Compound  Symmetry  Case  Functional  Remark  Result  measured
B$_{5}$P$_{2}$AsBi$_{2}$  C2  -  GGA-PBEsol  -  bulk modulus 125 GPa  -
AgLiPd$_{2}$Zr$_{2}$  Amm2  -  r²SCAN  -  lattice constant a 4.911 Å; lattice constant b 4.929 Å; lattice constant c 8.744 Å; density 8.004 g/cm³; mean distance to the nearest neighbour 2.768 Å  -
Rb3KI4  Cmmm  -  r²SCAN  -  volume 49.2 Å³/atom  -
Ni$_{2}$Ir$_{3}$La  P6/mmm  -  r²SCAN  -  resistivity times mean free path, ρλ (along c) 11.19 10⁻¹⁶ Ω m²  -
rhodium monoarsenide  P6$_{3}$/mmc  -  HISS  -  calculated band gap 0.00 eV  RhAs (B31, Pnma): band gap 0 eV (a metal, no gap)
Zn$_{3}$RuPt$_{2}$Zr$_{3}$  P$\bar{6}$2m  -  PET-OMAD-S (machine-learned potential)  -  bulk modulus 152 GPa  -
YSr$_{2}$S$_{3}$  P$\bar{3}$m1  on the lattice of Ca2YS3  HSEsol  -  density of states within about 0.2 eV of the Fermi level 0.196 states/eV per atom  -
Ag$_{2}$MgSiSe$_{4}$  Pmn2$_{1}$  -  r²SCAN  -  volume 25.1 Å³/atom  -
Pt$_{4}$Se$_{3}$S$_{5}$  Pm  -  BEEF-vdW  doubtful: it relaxed to a cell whose proportions differ from the given one's by over 8%  formation energy -0.36 eV/atom  -
Zr$_{2}$YN$_{3}$  P$\bar{3}$m1  -  r²SCAN  -  elastic constant C33 425.0 GPa; elastic constant C44 169.7 GPa; Poisson's ratio (Hill average) 0.223; longitudinal speed of sound in a polycrystal 8.034 km/s; transverse speed of sound in a polycrystal 4.798 km/s; elastic Debye temperature 676.4 K  -
Hg$_{3}$SbI$_{3}$  Pm  -  r²SCAN  -  electron effective mass 0.08 m_e  -
CaGeTeSe  P2/m  -  GGA-PBEsol  -  electron effective mass 0.20 m_e  -
Ba$_{4}$As$_{2}$HBr  R$\bar{3}$m  +3% biaxial strain in the (0001) plane, other dimensions held  WC  -  calculated smallest direct gap 1.355 eV  -
TiTa$_{2}$HfN$_{2}$  Pm  -  HSE  -  volume 13.4 Å³/atom  -
WHfCrN$_{3}$  P3m1  -  RPA@r2SCAN  -  formation energy -0.68 eV/atom  -
ThSrCl$_{6}$  R$\bar{3}$  -  SG4  -  lowest optical phonon at the zone centre (negative if imaginary) 48.96 cm⁻¹  -